Simulation summary

[r2SCAN on HSE06 geometries] beta-Ga2O3 [C2/m], Ca on Ga's site next to Li on Ga's site, charge 0, spin 1/2, on the Ga site with 4 O at a mean 1.84 Å and the Ga site with 6 O at a mean 2.00 Å, about C1 symmetry, nucleus: O with 1 O at 1.31 Å, 1 Li at 1.92 Å and 1 Ga at 2.00 Å, 1.31 Å from the atom with the most spin (remark: in a test radical the isotropic part was over 25% off the all-electron value): ¹⁷O A_iso = -58.9 MHz, anisotropic part b of the ¹⁷O hyperfine interaction (A∥ = a_iso + 2b) = -74.9 MHz
[r2SCAN on HSE06 geometries] monoclinic zirconium dioxide [P21/c], Ta substitutional on Zr adjacent to an Y substitutional on Zr (TaZr–YZr), charge -1, spin 1/2, about C1 symmetry, nucleus: O with 3 Zr at 2.12 to 2.30 Å and 1 Ta at 2.19 Å, 2.19 Å from the atom with the most spin (remark: in a test radical the isotropic part was over 25% off the all-electron value): ¹⁷O A_iso = -2.89 MHz, anisotropic part b of the ¹⁷O hyperfine interaction (A∥ = a_iso + 2b) = -3.40 MHz
[DD-PBE0 on HSE06 geometries] monoclinic hafnia, Sc substitutional on Hf adjacent to an interstitial Cu atom (Sc_Hf–Cu_i), charge +1, spin 1/2, about C1 symmetry, nucleus: O with 1 Cu at 1.90 Å, 2 Hf at 2.10 to 2.17 Å and 1 Sc at 2.22 Å, 1.9 Å from the atom with the most spin: ¹⁷O A_iso = -32.7 MHz, anisotropic part b of the ¹⁷O hyperfine interaction (A∥ = a_iso + 2b) = -16.9 MHz, oxygen-17 quadrupole coupling constant (QCC) = -3.47 MHz, net spin within the atom's Voronoi cell = 0.094 electrons
[HSE06] A-lanthana, Cr substitutional on La (CrLa), charge -2, spin 5/2, about C1 symmetry, nucleus: O with 3 La at 2.35 to 2.36 Å and 1 Cr at 2.63 Å, 2.63 Å from the atom with the most spin (remark: this charge is never the stable one; the ground state is unsure): ¹⁷O A_iso = -4.65 MHz, anisotropic part b of the ¹⁷O hyperfine interaction (A∥ = a_iso + 2b) = -0.31 MHz, oxygen-17 quadrupole coupling constant (QCC) = -1.58 MHz, EFG asymmetry parameter η = 0.52, net spin within the atom's Voronoi cell = 0.041 electrons, s-projected spin magnetization within the atom's PAW sphere = 0.002 electrons
[PBEsol on HSE06 geometries] α-quartz silicon dioxide, As substitutional on Si adjacent to a Ga substitutional on Si (AsSi–GaSi), charge -1, spin 1/2, about C1 symmetry, nucleus: O with 1 Si at 1.62 Å and 1 As at 1.84 Å, 1.84 Å from the atom with the most spin (remark: this charge is never the stable one): ¹⁷O A_iso = -108 MHz, anisotropic part b of the ¹⁷O hyperfine interaction (A∥ = a_iso + 2b) = -38.0 MHz, oxygen-17 quadrupole coupling constant (QCC) = -5.34 MHz, net spin within the atom's Voronoi cell = 0.230 electrons
[r2SCAN on HSE06 geometries] α-Al2O3 [R-3c], Ag on Al's site, charge -1, spin 1/2, about C1 symmetry, nucleus: O with 3 Al at 1.83 to 1.97 Å and 1 Ag at 2.17 Å, 2.17 Å from the atom with the most spin (remark: in a test radical the isotropic part was over 25% off the all-electron value): ¹⁷O A_iso = -63.9 MHz, anisotropic part b of the ¹⁷O hyperfine interaction (A∥ = a_iso + 2b) = -24.7 MHz
[HSE06] HZO (HfZrO4) [Pc], La substitutional on Hf adjacent to an Y substitutional on Zr (LaHf–YZr), polar orthorhombic phase, Hf and Zr in alternate (001) planes, charge -1, spin 1/2, about C1 symmetry, nucleus: O with 1 Hf at 2.02 Å, 1 Zr at 2.15 Å, 1 O at 2.28 Å and 1 La at 2.53 Å, 2.28 Å from the atom with the most spin (remark: this charge is never the stable one; the defect's images may have set the spin's place): ¹⁷O A_iso = -47.9 MHz, anisotropic part b of the ¹⁷O hyperfine interaction (A∥ = a_iso + 2b) = -65.2 MHz, oxygen-17 quadrupole coupling constant (QCC) = -6.61 MHz, EFG asymmetry parameter η = 0.50, net spin within the atom's Voronoi cell = 0.405 electrons, s-projected spin magnetization within the atom's PAW sphere = 0.009 electrons
[PBEsol on HSE06 geometries] cubic Y2O3 [Ia-3], Zr on Y's site next to a vacancy of Y, charge -1, spin 1/2, on the Y site with 6 O at a mean 2.28 Å and the Y site with 6 O at a mean 2.28 Å, about C1 symmetry, nucleus: O with 4 Y at 2.26 to 2.37 Å, 2.76 Å from the atom with the most spin (remark: this charge is never the stable one): ¹⁷O A_iso = -4.83 MHz, anisotropic part b of the ¹⁷O hyperfine interaction (A∥ = a_iso + 2b) = -13.0 MHz, oxygen-17 quadrupole coupling constant (QCC) = -0.99 MHz, net spin within the atom's Voronoi cell = 0.085 electrons
[r2SCAN on HSE06 geometries] wurtzite ZnO [P63mc], Ag on Zn's site next to Si on Zn's site, charge +2, spin 1/2, about C1 symmetry, nucleus: O with 3 Zn at 1.93 to 2.02 Å and 1 Ag at 2.09 Å, 2.09 Å from the atom with the most spin (remark: in a test radical the isotropic part was over 25% off the all-electron value): ¹⁷O A_iso = -20.4 MHz, anisotropic part b of the ¹⁷O hyperfine interaction (A∥ = a_iso + 2b) = -19.6 MHz
[HSE06] zircon-type hafnium orthosilicate, B substitutional on Si adjacent to an O monovacancy (BSi–VO), charge 0, spin 1/2, about Cs symmetry, nucleus: O with 1 Si at 1.63 Å and 2 Hf at 2.10 to 2.26 Å, 2.1 Å from the atom with the most spin: ¹⁷O A_iso = -25.2 MHz, anisotropic part b of the ¹⁷O hyperfine interaction (A∥ = a_iso + 2b) = -1.28 MHz, oxygen-17 quadrupole coupling constant (QCC) = -2.97 MHz, EFG asymmetry parameter η = 0.83, net spin within the atom's Voronoi cell = 0.012 electrons, s-projected spin magnetization within the atom's PAW sphere = 0.003 electrons
[r2SCAN on HSE06 geometries] MgO [Fm-3m], Na on Mg's site next to a vacancy of O, charge 0, spin 1/2, about C4v symmetry, nucleus: O with 6 Mg at 2.09 to 2.14 Å, 3.67 Å from the atom with the most spin, mean of 4 alike (remark: in a test radical the isotropic part was over 25% off the all-electron value): ¹⁷O A_iso = -16.8 MHz, anisotropic part b of the ¹⁷O hyperfine interaction (A∥ = a_iso + 2b) = -3.31 MHz